Calculated properties

intermetallic MoCoPt2 in Pmma by DFT (r2SCAN) -> ρ_calc 15.79 g cm⁻³, energy relative to competing phases 84 meV atom⁻¹, energy of cohesion 5.64 eV atom⁻¹, D(E_F) 0.68 per eV per atom
titanium gallium silicide (TiGa3Si2) in P6_322 by DFT (r2SCAN) -> ρ_calc 5.67 g cm⁻³, energy relative to competing phases 241 meV atom⁻¹, energy of cohesion 3.79 eV atom⁻¹, D(E_F) 0.22 per eV per atom
intermetallic MnFe2NiAl2 in Amm2 by DFT (PBEsol) -> ρ_calc 6.81 g cm⁻³, D(E_F) 1.18 per eV per atom
HgAlSiSb3 in Pm by r2SCAN+rVV10 -> ρ_calc 6.18 g cm⁻³, energy relative to competing phases 48 meV atom⁻¹, energy of cohesion 2.98 eV atom⁻¹, D(E_F) 0.12 per eV per atom
HoTi3Sn in P4/nmm by DFT (r2SCAN) -> ρ_calc 6.71 g cm⁻³, energy relative to competing phases 30 meV atom⁻¹, D(E_F) 0.94 per eV per atom
Mn2Au3Si in Cmcm by DFT (r2SCAN) -> ρ_calc 12.32 g cm⁻³, energy relative to competing phases 116 meV atom⁻¹, energy of cohesion 3.73 eV atom⁻¹, D(E_F) 0.30 per eV per atom
AgSbTe3 in R-3m by r2SCAN+rVV10 -> ρ_calc 7.04 g cm⁻³, energy of cohesion 2.76 eV atom⁻¹, D(E_F) 0.412 per eV per atom
Ni2TeS in P1 by r2SCAN+rVV10 -> ρ_calc 6.76 g cm⁻³, energy relative to competing phases 22 meV atom⁻¹, energy of cohesion 4.20 eV atom⁻¹, D(E_F) 0.45 per eV per atom
CuIn3Te5 in Cm by r2SCAN+rVV10 -> ρ_calc 6.00 g cm⁻³, energy relative to competing phases 25 meV atom⁻¹, energy of cohesion 3.09 eV atom⁻¹; vs measured: CuIn3Te5 (sphalerite, F-43m): density = 5.94 g/cm³ (directly measured, not X-ray)
tantalum silicide (Ta4Si) in Pbcm by DFT (r2SCAN) -> ρ_calc 14.71 g cm⁻³, energy relative to competing phases 91 meV atom⁻¹, energy of cohesion 7.60 eV atom⁻¹, D(E_F) 0.80 per eV per atom
lanthanum scandium nitride (La2ScN3) in Cm by DFT (r2SCAN) -> ρ_calc 6.19 g cm⁻³, energy relative to competing phases 70 meV atom⁻¹, energy of cohesion 6.05 eV atom⁻¹
intermetallic Ti6IrCu in P-4m2 by DFT (r2SCAN) -> ρ_calc 7.26 g cm⁻³, energy relative to competing phases 19 meV atom⁻¹, energy of cohesion 5.22 eV atom⁻¹, D(E_F) 0.97 per eV per atom
intermetallic CeY2Fe9 in R-3m by DFT (r2SCAN) -> ρ_calc 7.16 g cm⁻³, energy relative to competing phases 52 meV atom⁻¹, energy of cohesion 4.48 eV atom⁻¹, D(E_F) 0.77 per eV per atom
yttrium copper silicide (YCu2Si) in I4/mmm by DFT (r2SCAN) -> ρ_calc 5.84 g cm⁻³, energy relative to competing phases 249 meV atom⁻¹, energy of cohesion 4.45 eV atom⁻¹, D(E_F) 0.54 per eV per atom
potassium cobalt oxide (K2CoO3) in Cmcm by DFT (r2SCAN) -> ρ_calc 2.86 g cm⁻³, energy relative to competing phases 31 meV atom⁻¹, energy of cohesion 3.96 eV atom⁻¹
BiSi2O4 in C2 by r2SCAN+rVV10 -> ρ_calc 4.78 g cm⁻³, energy relative to competing phases 47 meV atom⁻¹, energy of cohesion 5.94 eV atom⁻¹, D(E_F) 0.05 per eV per atom
Sr3In2N4 in I41/acd, no spin by DFT (r2SCAN) -> ρ_calc 5.61 g cm⁻³, energy of cohesion 3.80 eV atom⁻¹
copper gold titanium oxide (Cu2Au2TiO4) in P4_2/n by r2SCAN+U -> ρ_calc 6.46 g cm⁻³, energy relative to competing phases 333 meV atom⁻¹
rocksalt HfC, non-spin-polarized by DFT (r2SCAN) -> ρ_calc 12.66 g cm⁻³, energy of cohesion 8.07 eV atom⁻¹, D(E_F) 0.115 per eV per atom; vs measured: HfC (Fm-3m): density = 12.65 g/cm³ (ceramic), cohesive energy = 380 kcal/mol
strontium tin niobium nitride (SrSnNbN3) in P2_1/c by r2SCAN+rVV10 -> ρ_calc 5.86 g cm⁻³, energy relative to competing phases -24 meV atom⁻¹, energy of cohesion 5.38 eV atom⁻¹
vanadium manganese carbide (V3Mn6C) in I4/mmm, non-spin-polarized by DFT (r2SCAN) -> ρ_calc 7.61 g cm⁻³, energy of cohesion 4.01 eV atom⁻¹, D(E_F) 0.977 per eV per atom
NaCaMgAlSi4O12 in C2 by DFT (r2SCAN) -> ρ_calc 3.31 g cm⁻³, energy relative to competing phases 3 meV atom⁻¹, energy of cohesion 6.16 eV atom⁻¹
TiTe2 in R-3m by r2SCAN+rVV10 -> ρ_calc 5.94 g cm⁻³, energy of cohesion 4.13 eV atom⁻¹, D(E_F) 0.405 per eV per atom; vs measured: TiTe2 (P-3m1): cohesive energy = 3.84 eV per atom (heats of formation); TiTe2 (hexagonal, P-3m1): density = 6.34 g/cm³
zirconium oxide (Zr3O2) in Cmc2_1 by DFT (r2SCAN) -> ρ_calc 6.89 g cm⁻³, energy relative to competing phases 13 meV atom⁻¹, energy of cohesion 6.89 eV atom⁻¹, D(E_F) 0.27 per eV per atom